| compound | space group | system | theory | remark | result |
|---|---|---|---|---|---|
| Al2CuLiSe4 | #121 | - | OFR2 | - | energy of formation -0.89 eV/atom |
| K3NaMoWO8 | P3m1 | +0.5% uniaxial strain along [11-20] | SOGGA | - | energy relative to the unstrained cell 0.010 meV/atom; uniaxial stress, positive in tension 0.223 GPa |
| AgCrSe4 | #10 | - | HSE06 hybrid DFT | - | volume 22.7 Å³/atom |
| BaZn2O3 | Immm | - | DFT (PBEsol) | - | shear modulus (Hill average) 54.42 GPa; Young's modulus (Hill average) 143.0 GPa; Poisson's ratio (Hill average) 0.313; longitudinal speed of sound in a polycrystal 5.488 km/s; transverse speed of sound in a polycrystal 2.861 km/s |
| LaSrSb2As2 | Amm2 | - | DFT (PBEsol) | doubtful | density of states within about 0.2 eV of the Fermi level 0.357 states/eV per atom |
| W2CGe | #160 | - | DFT (PBEsol) | without LO-TO splitting | top optical phonon 609 cm-1 |
| RhV | #65 | - | r2SCAN meta-GGA | without LO-TO splitting | top optical phonon 330 cm-1 |
| CdY2Mg | #99 | - | PET-OMat-S (machine-learned potential) | - | volume 27.3 Å³/atom |